At the r²SCAN+rVV10 level, the reaction O-H* + HfCp(OMe)3 → O-Hf(OMe)3* + CpH (HfCp(OMe)3 = (cyclopentadienyl)trimethoxohafnium) at a full inhibitor layer of (dimethylamino)trimethylsilane (bound by SiMe3(NMe2) + H* → SiC3H9* + C2H7N; 2.5 per nm²), less one molecule per cell, on amorphous HfO₂ with 6.7 OH/nm² (1.19 nm² cell) (remark: one patch of a glass that a learned potential made) shows an atoms-in-molecules (AIM) charge of the reacting O atom at the transition state of -1.29 e, an atoms-in-molecules (AIM) charge of the reacting H atom at the transition state of 0.44 e, an atoms-in-molecules (AIM) charge of the reacting Hf atom at the transition state of 2.69 e and an atoms-in-molecules (AIM) charge of the reacting C atom at the transition state of -0.20 e.